First-principles data

nitrogen at the Σ7 (111) twist grain boundary in fcc Cu, solute coverage 0.86 atoms/nm² by DFT (r2SCAN) (remark: this method missed its lab check) -> most negative segregation energy among the sites, from the most stable site in bulk Cu (negative = attractive) -0.66 eV